According to r2SCAN+rVV10 + harmonic transition-state theory, an S vacancy near the interface of amorphous HfO2 on monolayer MoS2 (1.5 Å into the monolayer MoS2 from interface 1, total charge +2, reaction: H in the S vacancy + H on a nearby anion → the vacancy + H2) (remark: one path at one site in one model; the H2 is bound to the site; only H's modes are counted; no tunnelling; not checked against measurements) has a H/D KIE for the forward step at 125 °C of 1.8 and a H/D KIE for the forward step at 400 °C of 1.5.